First-principles data

Crystal, Space group, System, Method, Temperature of the first symmetry change of the time-averaged structure in molecular dynamics with a universal interatomic potential [K]
Al3BC3, P6_3/mmc, temperature: 1600, "PET-MAD, by heating in classical dynamics", 450
CaSnF6, R-3, temperature: 800, "PET-MAD, by heating in classical dynamics", 325